DFT results

* O vacancy in the vicinity of the a-SiO2/a-Al2O3 interface, at a depth of 2.6 Å in amorphous Al2O3 from interface 1: TASK (remark: one site in one model; includes a wider rearrangement of the stack; a lower structure may be missing; the same calculation in HSE06 missed its lab check) thermodynamic transition level ε(+2/0) relative to the valence band maximum of amorphous Al2O3 3.51 eV